wurtzite ZnO (P6₃mc), (101̄0)-oriented surface, 5.6 Å thick film by PBE+rVV10L (remark: doubtful: it includes the strain energy of another functional's geometry) → surface energy 1.0 J/m²